First-principles data

HSE06-D3(BJ)//r2SCAN+rVV10 gives the reaction O-SiMe(OMe)2* + H2O → O-SiMe(OH)(OMe)* + MeOH (co-reactant's ligand exchange; following O-H* + SiMe(OMe)3 → O-SiMe(OMe)2* + MeOH; the grafted Si is bonded to one O of the surface) on α-cristobalite SiO2(101) surface with 4.9 single silanol groups/nm² (1.63 nm² cell) (remark: not checked against measurements) an E_ads before reaction (negative = bound) of -0.71 eV, a ΔE_rxn (separated reactants → separated products) of 0.08 eV, a reaction energy from separated reactants to separated products at the most favorable site found of -0.03 eV, an E(adsorbed products before desorption) − E(separated reactants) of -0.72 eV and a ΔE for desorption of the volatile product of 0.81 eV.
ωB97M-V//r2SCAN+rVV10 gives the ligand transfer F* + B(CH3)3 → CH3* + BF(CH3)2, which hands CH3 to a top Zr atom (originally bonded to 5 F and 3 O) on surface-fluorinated monoclinic ZrO2(-111) (F coverage: 18.0 atoms/nm²) (1.33 nm² cell) (remark: not checked against measurements; the starting site has a lower form; the surface is metastable, as it has a lower form) a reactant adsorption energy before reaction (negative means binding) of -0.43 eV, a ΔE_rxn (separated reactants → separated products) of 0.68 eV, an energy of reaction from the isolated reactants to the adsorbed products, without desorption of 0.50 eV and a desorption energy of the gaseous reaction product of 0.19 eV.
rev-vdW-DF2//r2SCAN+rVV10 predicts that the etch step (*Si)Si(OH)3 + H2O(g) → *SiH + Si(OH)4(g) (H2O breaking the last Si-Si back bond; once the site has reacted with 2 H2O) on hydrogen-passivated Si0.5Ge0.5(100)-2×1 surface with a single H bonded to every dimer atom (at the Si that starts bonded to O at 1.63, O at 1.64, O at 1.64 and Si at 2.35 Å, whose 2.35 Å bond breaks, 1.22 nm² cell) (remark: not checked against measurements; one random arrangement of the alloy) has an E_ads of the reactant (negative if bound) of -0.42 eV.
rev-vdW-DF2//r2SCAN+rVV10 predicts that the reaction N-H* + Sb(OEt)3 → N-Sb(OEt)2* + EtOH (first ligand exchange) on β-Si3N4(0001) with 6.0 NH2 and 6.0 NH per nm² (1.50 nm² cell) (remark: not checked against measurements) has a reactant adsorption energy (negative if bound) of -0.86 eV, a ΔE_rxn from the separated reactants to the separated products of -0.19 eV, an energy of reaction from isolated reactants to adsorbed products, before any product desorbs of -0.71 eV and an energy cost of desorbing the gaseous product from the surface of 0.51 eV.
ωB97M-V//r2SCAN+rVV10 predicts that the ligand transfer F* + SnCl4 → Cl* + SnFCl3, which hands Cl to a top Al atom (originally bonded to 3 O and 3 F) on fluorinated α-Al2O3(0001) with 15.3 F/nm² (1.37 nm² cell) (remark: not checked against measurements) has a reactant adsorption energy before reaction (negative means binding) of -0.39 eV and a reaction energy from the separated reactants to the separated products, in the surface's lowest form found of 1.42 eV.
ωB97M-V//r2SCAN+rVV10 predicts that the reaction O-H* + ZnEt2 → O-ZnEt* + C2H6 (first ligand exchange) on hydroxylated hexagonal La2O3(0001), with 10.0 OH per nm² (1.20 nm² cell) (remark: not checked against measurements) has a reactant adsorption energy (negative if bound) of -1.26 eV, a ΔE_rxn from the separated reactants to the separated products of -1.58 eV, an energy of reaction from isolated reactants to adsorbed products, before any product desorbs of -1.97 eV and an energy cost of desorbing the gaseous product from the surface of 0.39 eV.
RPBE//r2SCAN+rVV10 predicts that the reaction BH3(g) → BH2* + H* (dissociative adsorption) at two neighbouring top atoms (bare C and bare C) on otherwise H-covered 4H-SiC(000-1) (0.98 nm² cell) (remark: not checked against measurements; its electronic state is in doubt) has a reactant adsorption energy (negative if bound) of -1.09 eV.
ωB97M-V//r2SCAN+rVV10 predicts that the ligand transfer F* + CH3COCl → Cl* + CH3COF, which hands Cl to a top Ga atom (originally bonded to 3 F and 2 O) on fluorinated β-Ga2O3(010), with 11.6 F per nm² (1.37 nm² cell) (remark: not checked against measurements; the surface is metastable, as it has a lower form) has a reactant adsorption energy before reaction (negative means binding) of -1.20 eV.
HSE06-D3(BJ)//r2SCAN+rVV10 predicts that the reaction O-H* + In(acac)3 → O-In(acac)2* + Hacac (first ligand exchange) on wurtzite-phase ZnO(0001) ALD starting surface with 5.6 bridging hydroxyls (OH) per nm² (1.08 nm² cell) (remark: not checked against measurements; a bond of the adsorbed molecule has already changed; the polar slab has an unscreened field) has a reactant adsorption energy (negative if bound) of -2.96 eV.
r2SCAN+rVV10 predicts that the reaction O-H* + GaCl3 → O-GaCl2* + HCl (first ligand exchange) on hydroxylated bixbyite In2O3(111) with 3.4×10¹⁴ cm⁻² bridging OH groups (1.78 nm² cell) (remark: not checked against measurements) has a reactant adsorption energy (negative if bound) of -2.73 eV.
HSE06-D3(BJ)//r2SCAN+rVV10 gives the reaction O-H* + SnI4 → O-SnI3* + HI (first ligand exchange) on (-111) surface of monoclinic HfO2, hydroxylated with 2.3 terminal and 2.3 bridging OH per nm² (1.31 nm² cell) (remark: not checked against measurements) an E_ads before reaction (negative = bound) of -1.85 eV, a ΔE_rxn (separated reactants → separated products) of -0.56 eV, an E(adsorbed products before desorption) − E(separated reactants) of -1.35 eV and a ΔE for desorption of the volatile product of 0.79 eV.
rev-vdW-DF2//r2SCAN+rVV10 predicts that the etch step *AsH + HF(g) → F (on 1 Ga) + *AsH-H (HF splitting its H-F bond; once the site has reacted with 1 HF) on GaAs(110) (clean surface) (1.35 nm² cell) (remark: not checked against measurements) has an E_ads of the reactant (negative if bound) of -0.84 eV and a product energy relative to the separated reactants of -0.02 eV.